We ran rev-vdW-DF2 on a bilayer of α-In2Se3-type Ga2Te3 (fourfold side down) on α-In2Se3-type Ga2Te3 (fourfold side up) in AcBbA BaAcB stacking (sites lettered from the bottom, anions in capitals) (remark: not checked against measurements; rough, as the gap is nearly or fully closed; a layer's own planes slip at some shifts, so it may keep its form only by symmetry; sensitive to the choice of valence shells) and found that its interlayer spacing between the facing atomic planes is 3.442 Å.
When a bilayer of HfSSe (S-Hf-Se from the bottom) on SnS2 in AbC AbC stacking (sites lettered from the bottom, anions in capitals, strained to a common lattice) is calculated with r²SCAN+rVV10 (remark: not checked against measurements), the interlayer spacing between the facing atomic planes is 3.040 Å, the electrostatic potential step (vacuum above minus below) is -3.0 mV, the interlayer shear mode of rigid layers is 16.7 cm-1, the interlayer breathing mode of rigid layers is 30.8 cm-1 and the electron transfer from the lower layer to the upper is -1.59 ×10¹² cm⁻².
We ran LDA on a bilayer of GaSe-type Ga2SeTe (Se-Ga-Ga-Te from the bottom) on GaSe-type Ga2SeTe (Te-Ga-Ga-Se from the bottom) in AbbA BaaB stacking (sites lettered from the bottom, anions in capitals) (remark: not checked against measurements) and found that its interlayer spacing between the facing atomic planes is 3.079 Å, its interlayer shear mode of rigid layers is 12.7 cm-1 and its interlayer breathing mode of rigid layers is 24.8 cm-1.
When an antiparallel bilayer of H-WTe2 on HfS2 in AbC AcA stacking (anion positions in capital letters, lowest plane first, strained to remove the lattice mismatch) is calculated with r²SCAN+rVV10 (remark: not checked against measurements; rough, as the gap is nearly or fully closed), the interlayer spacing between the facing atomic planes is 3.273 Å, the electrostatic potential step (vacuum above minus below) is 271.4 mV, the interlayer shear mode of rigid layers is 15.0 cm-1, the interlayer breathing mode of rigid layers is 27.4 cm-1 and the electron transfer from the lower layer to the upper is -8.18 ×10¹² cm⁻².
We ran LDA on a bilayer of GaSe-type GaInS2 (S-Ga-In-S from the bottom) on GaSe-type GaInS2 (S-In-Ga-S from the bottom) in AbbA BccB stacking (sites lettered from the bottom, anions in capitals) (remark: not checked against measurements) and found that its interlayer spacing between the facing atomic planes is 2.924 Å, its electrostatic potential step (vacuum above minus below) is -13.6 mV, its interlayer shear mode of rigid layers is 17.5 cm-1, its interlayer breathing mode of rigid layers is 28.7 cm-1 and its mean electrostatic potential at the upper layer's atoms minus the lower's is -14.7 mV.
When an antiparallel bilayer of CdCl2 on HfSe2 in AbC AcB stacking (sites lettered from the bottom, anions in capitals, strained to a common lattice) is calculated with optB86b-vdW (remark: not checked against measurements; sensitive to the choice of valence shells), the interlayer spacing between the facing atomic planes is 3.060 Å.
When a vdW heterobilayer (top layer MgCl₂, bottom layer SnS₂, 0° twist, AbC AbC stacking) (anion positions in capital letters, lowest plane first, strained to remove the lattice mismatch) is calculated with rev-vdW-DF2 (remark: not checked against measurements), the interlayer spacing between the facing atomic planes is 3.085 Å, the electrostatic potential step (vacuum above minus below) is 121.8 mV, the interlayer shear mode of rigid layers is 19.0 cm-1 and the interlayer breathing mode of rigid layers is 37.7 cm-1.
We ran LDA on a heterobilayer of ZrSSe over SnS₂, stacked AbC AcB, with atomic planes S, Zr, Se from the bottom up in the upper layer (anion positions in capital letters, lowest plane first, strained to remove the lattice mismatch) (remark: not checked against measurements) and found that its interlayer spacing between the facing atomic planes is 2.891 Å, its electrostatic potential step (vacuum above minus below) is 9.4 mV, its interlayer shear mode of rigid layers is 13.5 cm-1 and its interlayer breathing mode of rigid layers is 33.8 cm-1.